DFT results

PBEsol run on zirconium titanate [Pmma], -3% (001) biaxial strain finished: lowest optical phonon at the zone centre (negative if imaginary) = -108.6 cm⁻¹, mean electronic relative permittivity = 5.458, long-wavelength refractive index (mean over directions) = 2.336 [expt.: ZrTiO4 (Pbcn): refractive index 2.2 (film, at 500 nm)]